Simulation summary

- anti-aligned HfS2 bilayer in the AbC AcB registry, out-of-plane pressure of 2 GPa, stacking labeled bottom to top, anions in uppercase: LDA (remark: not checked against measurements) calculated Eg 0.87 eV
- wurtzite ZnO with 25% Sr on the cation sublattice, zero stress, one Zn36Sr12O48 special quasirandom structure (SQS): r2SCAN+rVV10 (remark: the same calculation in HSE06 missed its lab check) calculated Eg (counting any defect levels) 1.74 eV
- monoclinic polymorph of HfO2 (space group P21/c), coherent with the (111) plane of the polar phase at +2% biaxial strain, in its own most stable orientation: LDA (remark: not checked against measurements) calculated Eg 4.14 eV
- monoclinic P21/c ZrO2 with 6.25% cation-site Y doping and 1.56% of O sites vacant for charge compensation, in-plane cell vectors of the polar phase's (001) plane scaled by -2% biaxial strain, own orientation of lowest energy, one special quasi-random Zr30Y2O63 cell: HSE06 on r2SCAN+rVV10 geometries (remark: not checked against measurements) calculated Eg (counting any defect levels) 5.18 eV